compound & system & method & remark & ionization energy [eV] \\
\hline
MoSeTe & isolated sheet, under an in-plane biaxial strain of +3% & HSE06@PBE & doubtful & 5.65 \\
WMoSe$_4$ & isolated sheet & HSE06@PBE & - & 5.34 \\
germanium telluride (GeTe) & isolated sheet & DFT (PBE) & - & 4.25 \\
Pb$_2$SSe & isolated sheet, uniaxial strain ε$_{yy}$ = +1%, y in-plane and ⊥ shortest lattice vector & DFT (r2SCAN) & doubtful & 4.55 \\
InSbS$_3$ & isolated sheet, lattice parameters set to BiSbS$_3$ values & DFT (PBEsol) & doubtful & 6.27 \\
PbBi2Te4 & sheet & PBEsol+SOC & - & 5.29 \\
BiGaSe$_2$Te & isolated sheet & SCAN & doubtful & 5.90 \\
In3Ga5Se8 & sheet, +1% biaxial strain in its plane & DFT (PBE) & - & 5.77 \\